| Crystal | Symmetry | Case | Theory | Result | measured |
|---|---|---|---|---|---|
| TiW2Sn | Ama2 | - | r2SCAN | theoretical density 13.22 g/cm^3; mean nearest-neighbour (NN) spacing 2.616 Å; unit-cell edge length a 5.162 Å; cell length b 7.201 Å; cell length c 7.218 Å; average W-site bond length (14 nearest neighbors) 2.974 Å | - |
| monoclinic NiTiSi | C2/m, monoclinic | - | r2SCAN | theoretical density 5.676 g/cm^3; mean nearest-neighbour (NN) spacing 2.346 Å; unit-cell edge length a 9.038 Å; cell length b 3.627 Å; cell length c 6.080 Å; β (conventional cell) 127.8 degrees | - |
| tetragonal In3NiLa | I-4m2, tetragonal | - | r2SCAN | theoretical density 7.564 g/cm^3; mean nearest-neighbour (NN) spacing 2.880 Å; unit-cell edge length a 4.500 Å; cell length c 11.76 Å; first-shell ⟨d⟩ at the In site 2.739 Å | - |
| orthorhombic Zn3MgS3Te | Amm2, orthorhombic | - | r2SCAN | theoretical density 4.092 g/cm^3; mean nearest-neighbour (NN) spacing 2.382 Å; unit-cell edge length a 3.993 Å; cell length b 8.002 Å; cell length c 11.28 Å; average nearest-neighbor distance around S (CN = 4) 2.402 Å | - |
| rhombohedral Ge4SnTe5 | R-3m, rhombohedral | - | r2SCAN | theoretical density 6.282 g/cm^3; mean nearest-neighbour (NN) spacing 3.011 Å; unit-cell edge length a 4.273 Å; cell length c 52.52 Å; average Ge-site bond length (6 nearest neighbors) 2.997 Å | - |
| rhombohedral Zn3BeTeS3 | R3m, rhombohedral | - | HSE06 | theoretical density 4.349 g/cm^3; mean nearest-neighbour (NN) spacing 2.267 Å; unit-cell edge length a 7.709 Å; cell length c 9.545 Å; average Zn-site bond length (4 nearest neighbors) 2.424 Å | - |
| cubic CuMoHf2 | Fm-3m, cubic | - | r2SCAN | theoretical density 12.36 g/cm^3; mean nearest-neighbour (NN) spacing 2.824 Å; unit-cell edge length a 6.522 Å; average Cu-site bond length (8 nearest neighbors) 2.824 Å | - |
| trigonal AlCuRh | P-3m1, trigonal | - | r2SCAN | theoretical density 8.308 g/cm^3; mean nearest-neighbour (NN) spacing 2.514 Å; unit-cell edge length a 4.199 Å; cell length c 5.065 Å; average Rh-site bond length (14 nearest neighbors) 2.738 Å | - |
| orthorhombic KRbSe | Pnma, orthorhombic | - | HSE06 | theoretical density 3.078 g/cm^3; mean nearest-neighbour (NN) spacing 3.346 Å; unit-cell edge length a 8.597 Å; cell length b 5.172 Å; cell length c 9.879 Å; average nearest-neighbor distance around Se (CN = 9) 3.497 Å | - |
| tetragonal GaZn3Mg4 | P4/mmm, tetragonal | - | r2SCAN | theoretical density 4.256 g/cm^3; mean nearest-neighbour (NN) spacing 2.834 Å; average Zn-site bond length (8 nearest neighbors) 2.825 Å | - |
| monoclinic GaSCl | P21/m, monoclinic | - | HSE06+D3 | theoretical density 2.953 g/cm^3; mean nearest-neighbour (NN) spacing 2.183 Å; unit-cell edge length a 5.583 Å; cell length b 3.663 Å; cell length c 7.548 Å; β (conventional cell) 90.48 degrees | - |
| cubic BaSr3S4 | Pm-3m, cubic | - | r2SCAN | theoretical density 3.766 g/cm^3; mean nearest-neighbour (NN) spacing 3.077 Å; unit-cell edge length a 6.153 Å; average Ba-site bond length (6 nearest neighbors) 3.077 Å | - |
| In3GaP4 | Pmm2 | - | r2SCAN | theoretical density 4.598 g/cm^3; mean nearest-neighbour (NN) spacing 2.462 Å; unit-cell edge length a 4.089 Å; cell length b 8.198 Å; cell length c 5.796 Å; average P-site bond length (4 nearest neighbors) 2.510 Å | - |
| rhombohedral DyNaS2 | R-3m, rhombohedral | +2% isotropic strain within the (11-20) plane | PBEsol | theoretical density 4.572 g/cm^3; mean nearest-neighbour (NN) spacing 2.771 Å; shortest Dy nearest-neighbour distance 2.720 Å; longest Dy bond length in the first coordination shell 2.746 Å | - |
| orthorhombic YScN2 | Pmmn, orthorhombic | - | r2SCAN | theoretical density 5.153 g/cm^3; mean nearest-neighbour (NN) spacing 2.300 Å; unit-cell edge length a 3.313 Å; cell length b 4.732 Å; cell length c 6.655 Å; average Y-site bond length (6 nearest neighbors) 2.396 Å | - |
| monoclinic InTl3K2Br6 | C2, monoclinic | - | r2SCAN | theoretical density 4.834 g/cm^3; mean nearest-neighbour (NN) spacing 3.300 Å; unit-cell edge length a 8.132 Å; cell length b 14.17 Å; cell length c 8.133 Å; β (conventional cell) 109.5 degrees | - |
| monoclinic NbSe2Cl2 | C2/m, monoclinic | - | HSE06+D3 | theoretical density 4.525 g/cm^3; mean nearest-neighbour (NN) spacing 2.455 Å; unit-cell edge length a 6.324 Å; cell length b 11.34 Å; cell length c 7.085 Å; β (conventional cell) 111.6 degrees | - |
| rhombohedral In3BiTe6 | R3m, rhombohedral | - | r²SCAN+rVV10 | theoretical density 6.837 g/cm^3; mean nearest-neighbour (NN) spacing 2.965 Å; unit-cell edge length a 4.286 Å; cell length c 60.40 Å; average In-site bond length (6 nearest neighbors) 3.015 Å | - |
| tetragonal SnSrTl2Te4 | I-42m, tetragonal | - | HSE06 | theoretical density 6.574 g/cm^3; mean nearest-neighbour (NN) spacing 3.013 Å; unit-cell edge length a 8.388 Å; cell length c 8.080 Å; average Tl-site bond length (14 nearest neighbors) 3.875 Å | - |
| monoclinic Ca3Al2GaSi2TaO14 | C2, monoclinic | - | HSE06 | theoretical density 4.209 g/cm^3; mean nearest-neighbour (NN) spacing 1.797 Å; unit-cell edge length a 13.96 Å; cell length b 8.076 Å; cell length c 4.935 Å; β (conventional cell) 90.34 degrees | - |
| triclinic GaCl3 | P-1, triclinic | at 3 gigapascals | r²SCAN+D3(BJ) | theoretical density 3.224 g/cm^3; (V − V_0)/V_0 -21.68 % | GaCl3 (triclinic, P-1) at ambient pressure: density 2.47 g/cm³ |
| trigonal SnRbKCl6 | P3m1, trigonal | - | HSE06 | theoretical density 2.709 g/cm^3; mean nearest-neighbour (NN) spacing 2.664 Å; unit-cell edge length a 7.151 Å; cell length c 6.311 Å; average nearest-neighbor distance around Rb (CN = 15) 3.831 Å; average nearest-neighbor distance around K (CN = 15) 3.817 Å | - |
| tetragonal AuCaBa2 | P4/mmm, tetragonal | - | r2SCAN | theoretical density 4.979 g/cm^3; mean nearest-neighbour (NN) spacing 3.581 Å; unit-cell edge length a 4.045 Å; cell length c 10.43 Å; average Ca-site bond length (12 nearest neighbors) 4.275 Å | - |
| HgGa4P4Te | R3m | - | r2SCAN | theoretical density 5.367 g/cm^3; mean nearest-neighbour (NN) spacing 2.406 Å; unit-cell edge length a 3.944 Å; cell length c 50.36 Å; average Te-site bond length (4 nearest neighbors) 2.760 Å | - |
| hexagonal AuSrAs | P63/mmc, hexagonal | - | PBEsol | theoretical density 8.252 g/cm^3; mean nearest-neighbour (NN) spacing 2.822 Å; unit-cell edge length a 4.453 Å; cell length c 8.427 Å; average Sr-site bond length (12 nearest neighbors) 3.324 Å | - |
| rhombohedral SnRbBr3 | R-3c, rhombohedral | - | HSE06 | theoretical density 3.830 g/cm^3; mean nearest-neighbour (NN) spacing 3.062 Å; unit-cell edge length a 8.232 Å; cell length c 19.68 Å; average nearest-neighbor distance around Rb (CN = 9) 3.896 Å | - |
| orthorhombic Ni5Cr | Cmmm, orthorhombic | - | r2SCAN | theoretical density 8.823 g/cm^3; mean nearest-neighbour (NN) spacing 2.466 Å; unit-cell edge length a 3.506 Å; cell length b 10.52 Å; cell length c 3.526 Å; average Cr-site bond length (12 nearest neighbors) 2.489 Å | - |
| monoclinic GaLiSTe | Cc, monoclinic | - | HSE06 | theoretical density 3.984 g/cm^3; mean nearest-neighbour (NN) spacing 2.417 Å; unit-cell edge length a 8.443 Å; cell length b 8.476 Å; cell length c 6.781 Å; β (conventional cell) 125.7 degrees | - |
| rhombohedral Te2P2Se | R-3m, rhombohedral | - | HSE06+D3 | theoretical density 5.574 g/cm^3; mean nearest-neighbour (NN) spacing 2.674 Å; unit-cell edge length a 3.776 Å; cell length c 28.68 Å; average P-site bond length (6 nearest neighbors) 2.679 Å | - |
| In2Si4O11 | P-1 | - | r²SCAN+D3(BJ) | theoretical density 3.458 g/cm^3; mean nearest-neighbour (NN) spacing 1.676 Å; unit-cell edge length a 5.356 Å; cell length b 5.362 Å; cell length c 9.863 Å; average In-site bond length (5 nearest neighbors) 2.059 Å | - |
| monoclinic Zn2MgGe3As6 | C2, monoclinic | - | r2SCAN | theoretical density 4.899 g/cm^3; mean nearest-neighbour (NN) spacing 2.450 Å; unit-cell edge length a 12.91 Å; cell length b 5.661 Å; cell length c 8.104 Å; β (conventional cell) 109.7 degrees | - |
| tetragonal PbSiO4 | I-4, tetragonal | - | HSE06 | theoretical density 4.457 g/cm^3; mean nearest-neighbour (NN) spacing 1.695 Å; unit-cell edge length a 5.356 Å; cell length c 7.775 Å; average Pb-site bond length (4 nearest neighbors) 2.031 Å | - |